IrNi2CuAl4 in Pmm2, neutral Ir vacancy (next to 8 Al, 3 Cu and 3 Ir), 32-atom cell, from the pure elements / r²SCAN+rVV10 / formation enthalpy: 1.7 eV